Computed values

an α-In2Se3-type monolayer of Al2SSe2 (Se-Al-S-Al-Se from the bottom), in a form that is polar, but stacked as AbBaC, on the polar form's lattice
functional: r²SCAN+rVV10
remark: not checked against measurements
energy measured from that of the polar configuration: 7.77 meV per 5-atom cell

α-In₂Se₃-type monolayer Ga₂S₂Se (S-Ga-S-Ga-Se, bottom to top), ref. polar phase with the 4-coordinated metal on the bottom, AbCaB stacking with both metals 6-coordinated and the central anion centred, fully relaxed lattice
functional: DFT-PBEsol
remark: not checked against measurements
energy measured from that of the polar configuration: 370.39 meV per 5-atom cell

an α-In2Se3-type monolayer of Al2Se2Te (Se-Al-Se-Al-Te from the bottom), the polar form is the one with its fourfold metal below, in a form with sixfold metals and the middle anion centred (AbCaB), on the polar form's lattice
functional: r²SCAN+rVV10
remark: not checked against measurements
energy measured from that of the polar configuration: 477.83 meV per 5-atom cell